* triclinic CrSi15(CN2)8N16 in #1: r2SCAN formation energy from the elements -0.7 eV atom⁻¹
* tetragonal Sr2Ag2NiO2Se2 in #139: r2SCAN+rVV10 formation energy from the elements -1.5 eV atom⁻¹